Calculated properties

magnesium chloride fluoride in P2₁3, #198 was studied in HSE06 hybrid DFT, where its calculated bandgap equals 7.15 eV.
chromium trichloride in P6₃/mcm, #193 was studied in r2SCAN+U+rVV10, where its calculated bandgap equals 2.81 eV. Measurements on CrCl3 (phase not stated) find a band gap of 3.0 eV (bulk).